DFT results

r²SCAN with HSE06 band edges run on GaIn3O6 in R-3, #148, v_O, 18f (0.02, 0.2, 0.4) (remark: further charges may be stable) finished: luminescence band width at 300 K for capture of a hole by the defect with charge +1 = 0.51 eV
r²SCAN+rVV10 with HSE06 band edges run on indium(III) bromide in R-3, #148, v_Br finished: luminescence band width at 300 K for capture of a hole by the defect with charge -1 = 0.54 eV
DD-RSH-CAM run on 4H-silicon carbide in P63mc, #186, Cu_C, Wyckoff site 2a, x = 0, y = 0, z = 0.19 (remark: further charges may be stable) finished: emission bandwidth at 300 K for electron capture by a center of charge +2 = 0.46 eV
r²SCAN+rVV10 with HSE06 band edges run on CuAu-ordered Ga2SbAs, Sb_Ga (remark: further charges may be stable) finished: luminescence band width at 300 K for capture of a hole by the defect with charge 0 = 0.24 eV
r²SCAN with HSE06 band edges run on YAG (YAG), Ti_Al, Wyckoff site 16a, x = 0, y = 0, z = 0 finished: luminescence band width at 300 K for capture of a hole by the defect with charge 0 = 0.75 eV
r²SCAN with HSE06 band edges run on K2NiF4-type Ca2GeO4 in I4/mmm, Ca vacancy finished: emission bandwidth at 300 K for electron capture by a center of charge -1 = 0.76 eV
r²SCAN with HSE06 band edges run on AcSF in P4/nmm, #129, Ce_Ac finished: emission bandwidth at 300 K for electron capture by a center of charge +1 = 0.43 eV
r²SCAN with HSE06 band edges run on epsilon-bismuth(III) oxide in Pccn, #56, Eu_Bi finished: luminescence band width at 300 K for capture of a hole by the defect with charge -1 = 0.43 eV
r²SCAN with HSE06 band edges run on PbAs2O6 in P-31m, interstitial Pb (remark: further charges may be stable) finished: luminescence band width at 300 K for capture of a hole by the defect with charge +1 = 0.53 eV
r²SCAN with HSE06 band edges run on scheelite-type strontium chromate, v_O (remark: further charges may be stable) finished: luminescence band width at 300 K for capture of a hole by the defect with charge +1 = 0.58 eV
r²SCAN with HSE06 band edges run on ternary skutterudite Ge3Ir2S3 in R-3, #148, F_S, 18f (0.03, 0.19, 0.83) (remark: further charges may be stable) finished: luminescence band width at 300 K for capture of a hole by the defect with charge -1 = 0.35 eV
r²SCAN+rVV10 with HSE06 band edges run on α-V2O5 in Pmmn, Mo on V's site (remark: further charges may be stable) finished: luminescence band width at 300 K for capture of a hole by the defect with charge 0 = 0.52 eV
r²SCAN with HSE06 band edges run on orthorhombic perovskite bismuth indate in Pna21, #33, v_O, Wyckoff site 4a, x = 0.17, y = 0.16, z = 0.23 (remark: further charges may be stable) finished: luminescence band width at 300 K for capture of a hole by the defect with charge 0 = 0.56 eV
DD-RSH-CAM run on Lu2BaO4 in Pnma, #62, v_O, multiplicity 4, Wyckoff letter c, fractional position 0.07, 0.25, 0.57 (remark: further charges may be stable) finished: luminescence band width at 300 K for capture of a hole by the defect with charge +1 = 0.60 eV
r²SCAN+rVV10 with HSE06 band edges run on HgBeTe2 in I-42d, interstitial Hg (remark: further charges may be stable) finished: luminescence band width at 300 K for capture of a hole by the defect with charge 0 = 0.25 eV
r²SCAN with HSE06 band edges run on half-Heusler TiCoSb in F-43m, C on Sb's site finished: emission bandwidth at 300 K for electron capture by a center of charge 0 = 0.33 eV